First-principles data

At the DFT-HSE06 level, S substituting for O (site 2 of 3) in BaSiO3 (P212121) (1 in 24) shows a cell parameter a of 4.633 Å, a unit-cell edge length b of 5.746 Å, a c of 12.66 Å, an average nearest-neighbor distance at the doped site of 2.067 Å and a relative change in volume per atom of 4.169 %.

According to DFT-PBEsol, a (10-10) film of FeGa2Al6 (about 12 Å thick (on the ordered crystal's own axes), with Tl for the outermost Al) has an E_vac − EF of 4.2 eV.

According to EV93, the (100) face of RbCl3 (P-1) (22.0 Å film) (remark: doubtful: the run may have ended in a false, metastable or unconverged electronic or spin state) has an E_vac − E_CBM of 4.2 eV.

At the DFT-PBEsol level, Ga5Sb2AsSe3 (Pmm2) shows a vt (polycrystal) of 1.992 km s⁻¹ and a Debye temperature (elastic) of 221.2 K.

At the r2SCAN+SOC level, the (100) surface of Ti2Ga3 (P4/m) (15.5 Å film) (remark: doubtful: it includes the strain energy of another functional's geometry) shows a surface formation energy of 1.7 J m-2.

According to DFT-PBEsol, the (100) surface of Hf2Al (I4/mcm) (16.9 Å film) has a density of states within about 0.2 eV of the Fermi energy of 0.975 states/eV per atom.

According to DFT-HSE06, Br substituting for O in reidite (ZrSiO4) (I41/a) (1 in 16) has a calculated maximum gap around the Fermi energy of 3.838 eV, a calculated ε(lowest unoccupied) − ε(highest occupied) of 1.043 eV, a net spin magnetic moment per cell of 1 Bohr magnetons and a maximum spin magnetic moment on a single atom of 0.535 Bohr magnetons. In experiments on undoped ZrSiO4 (phase not stated), the band gap is 6.5 eV (approximate).

According to DFT-HSE06, a neutral tellurium-on-lead antisite defect (site 3 of 7) in Pb7S3Se3Te (Cm) (42-atom cell, from the pure elements) has an E_form of 2.2 eV.

According to DFT-PBEsol, Sr2Pd4GeAs3 (P-4m2) (remark: doubtful: it relaxed to a cell whose proportions differ from the given one's by over 8%) has a density of states within about 0.4 eV of the Fermi energy of 0.517 states/eV per atom.

According to optB88-vdW, a tantalum atom occupying a titanium lattice site in L12 TiIr3 (Pm-3m) (1 in 8) (remark: doubtful: it includes the strain energy of another functional's geometry) has a substitutional energy of 0.0 eV.

At the vdW-DF level, La8Zn (I4/mmm) shows a calculated energy gap of 0.0 eV.

According to SevenNet-l3i5 (machine-learned potential), the (001) surface of TaV5W6 (Immm) (6.5 Å film) has a surface formation energy of 3.5 J m-2.

At the DFT-r2SCAN level, a tin atom occupying an indium lattice site in InGaPSb (P3m1) (11.1% Sn) shows a density of states within about 0.4 eV of the Fermi energy of 0.170 states/eV per atom.

According to DFT-r2SCAN, the (110) surface of BaMnAs2O8 (C2/m) (8.9 Å film) (remark: not the ground state) has a net magnetic moment μ of 0.2 μB/atom.

At the PET-OMat-S+D3(BJ) (machine-learned potential) level, Ge substituting for S in β-GaS (P63/mmc) (1 in 16) shows a substitutional energy of 3.3 eV.

According to OFR2, a neutral Mg vacancy in MgAu5Al (P4/mmm) (28-atom cell, from the pure elements) (remark: doubtful: it includes the strain energy of another functional's geometry) has an E_form of 2.1 eV.

According to DFT-r2SCAN, CsKSr2STe2 (Cm) has a calculated energy gap of 2.4 eV.

According to DFT-PBEsol, Mo3WRh8 (Cm) has an incompressibility of 306 GPa.

According to DFT-PBEsol, Ga substituting for Nb in B-Nb2O5 (C2/c) (1 in 8) has a net spin magnetic moment per cell of 2 Bohr magnetons and a maximum spin magnetic moment on a single atom of 0.678 Bohr magnetons.

According to DFT-PBEsol, the (001) surface of TiPdSi (Pnma) (7.4 Å film) has a surface formation energy of 2.5 J m-2.

According to GAM, a ruthenium atom occupying a silver lattice site in orthorhombic silver aluminate (1 in 8) (remark: doubtful: the moment doesn't fit the electron count, so bands are partly filled on this k-mesh) has a net spin magnetic moment per cell of 3.153 Bohr magnetons and a maximum spin magnetic moment on a single atom of 2.699 Bohr magnetons.

According to DFT-r2SCAN, a (010) film of Sc2Ni2Zn (about 8 Å thick (on the ordered crystal's own axes), with Co for the outermost Ni) has a density of states within about 0.2 eV of the Fermi energy of 0.689 states/eV per atom.

According to DFT-HSE06, In2Al2As3Sb (Pmm2) has a calculated maximum gap around the Fermi energy of 1.006 eV and a calculated ε(lowest unoccupied) − ε(highest occupied) of 1.006 eV.

At the DFT-r2SCAN level, a phosphorus atom occupying a boron lattice site in LuFe4B (P6/mmm) (1 in 6) (remark: doubtful) shows a substitutional energy of -0.4 eV.